Simulation summary

CsAlVO(PO4)2·H2O [P21/c] / r2SCAN+U / net magnetization: 0.0 μB/atom